monoclinic La2Fe2Al2C [C2/m] was studied in MACE-MPA-0 (machine-learned potential) (remark: doubtful: it relaxed to a cell whose proportions differ from the given one's by over 8%; without LO-TO splitting), where its highest optical phonon frequency at Γ equals 815 cm⁻¹.
tetragonal BaIr4Si4 [I4/m] was studied in SevenNet-l3i5 (machine-learned potential) (remark: without LO-TO splitting), where its highest optical phonon frequency at Γ equals 494 cm⁻¹.